compound & symmetry & system & method & remark & electron effective mass [mₑ] \\
\hline
C$_{10}$H$_{6}$F$_{6}$N$_{2}$O$_{2}$ & P-1, no. 2 & at 4 GPa & DFT (LDA) & - & 1.72 \\
C$_{16}$H$_{11}$IO & P1, no. 1 & - & HSE06+D3(BJ) & doubtful & 4.74 \\
trifluorophosphine & Ama2, no. 40 & - & PBEsol+D3 & - & 1.72 \\
Zr$_{3}$Si$_{5}$C$_{8}$ & P3m1, no. 156 & - & DFT-r2SCAN & doubtful: the gap is so narrow that the bands may be inverted & 0.26 \\
magnesium pyrovanadate & P-1, no. 2 & +1.5% biaxial strain in the (001) plane & r²SCAN+D3(BJ) & doubtful & 4.84 \\
Mg5SSeTe3 & R3m & +2.4% uniaxial strain along [1-100], other dimensions held & DFT-PBEsol & - & 0.20 \\
Sr2Cu2MgO2Se2 & I4/mmm & at 4 GPa & DFT-r2SCAN & - & 0.24 \\
HfSiO4 & I41/amd & - & DFT-HSE06 & - & 3.20 \\
CABB double perovskite & - & +2.4% biaxial strain in the (001) plane, other dimensions held & DFT (LDA) & - & 0.27 \\
rhombohedral BiFeO3 & R3c & +1.8% shear strain between [0001] and [11-20] & r²SCAN+rVV10 & - & 3.10 \\
MgGeAl$_{2}$In$_{2}$O$_{8}$ & Cm, no. 8 & - & DFT-PBEsol & - & 1.52 \\
Pb$_{4}$SSe$_{3}$ & C2/m, no. 12 & - & DFT-r2SCAN & doubtful & 0.16 \\
Ba3HfTi2O9 & Amm2 & -0.75% biaxial strain in the (010) plane & DFT-r2SCAN & - & 2.40 \\
Ni2In-type barium difluoride & - & at 16 GPa & DFT (LDA) & - & 0.48 \\
K2NbVS4 & P-6m2 & - & DFT-HSE06 & doubtful & 0.40 \\
K$_{3}$AgH$_{4}$ & Imm2, no. 44 & - & HLE16 & - & 0.90 \\
Ga$_{3}$Al$_{2}$P$_{4}$Sb & Imm2, no. 44 & +3% biaxial strain in the (001) plane & DFT-PBEsol & - & 0.18 \\
sulfuric anhydride & P2$_{1}$/c, no. 14 & +4.5% shear strain between [001] and [010] & r²SCAN+D3(BJ) & - & 0.79 \\
GaB$_{3}$N$_{4}$ & Imm2, no. 44 & at 2 GPa & rev-vdW-DF2 & - & 0.48 \\
KBaP & F-43m & +1.2% biaxial strain in the (110) plane & DFT (LDA) & - & 0.24 \\
C$_{4}$Te$_{6}$ & P2$_{1}$/c, no. 14 & - & DFT (LDA) & - & 0.54 \\
Ba2BiNbO6 & C2/m & - & DFT-r2SCAN & - & 0.53 \\
LiBGeS$_{4}$ & I-4, no. 82 & - & DFT-PBEsol & - & 1.04 \\
In$_{3}$Ga$_{5}$Se$_{5}$S$_{3}$ & P3m1, no. 156 & -1.5% biaxial strain in the (0001) plane & r²SCAN+D3(BJ) & - & 0.18 \\